Calculated properties

Within BLYP, orthorhombic Ga2BN3 [Imm2] (10 GPa) is found to have an effective mass of electrons of 0.33 m_e.
tetragonal NbZrSi2P2 [P4mm] was studied in DFT (PBEsol), where its elastic stiffness coefficient c33 equals 344.9 GPa, its elastic stiffness coefficient c44 equals 42.77 GPa, its polycrystalline Poisson's ratio ν (Hill average) equals 0.280, its longitudinal acoustic velocity (polycrystalline average) equals 7.122 km/s, its transverse elastic wave velocity in the polycrystal equals 3.935 km/s and its Debye temperature Θ_D from the average sound velocity equals 521.1 K.
Within r²SCAN+rVV10, monoclinic Sn2TeSe6 [C2/m] is found to have an average volume per atom of 27.0 Å3/atom.
Within MACE-MPA-0+D3(BJ) (machine-learned potential), 2H-WS2 [P63/mmc] (+1.2% shear strain between [1-100] and [0001]) is found to have a strain energy of 0.121 meV/atom and a shear stress component of 0.188 GPa.
Within DFT (r2SCAN), monoclinic Y4SeTe5 [C2/m] (+2.4% biaxial strain in (010), no Poisson relaxation) is found to have a mean distance to the closest neighbouring atom of 3.022 Å, a shortest Se nearest-neighbour distance of 3.091 Å and a distance from selenium to the furthest atom in its first coordination sphere of 3.190 Å.
Sc2InGaO6 [R3] was studied in DFT (PBEsol), where its average volume per atom equals 11.4 Å3/atom.
Within DFT (r2SCAN), trigonal W6Hf7O30 [P3] is found to have a calculated bandgap of 0.00 eV.
orthorhombic SnAu2Sb [Imma] was studied in MS-PBEl (remark: doubtful: the k-mesh, or the interpolation on it, may be too coarse), where its electronic DOS in a window of about ±0.4 eV centered on the Fermi energy equals 0.426 states/eV per atom.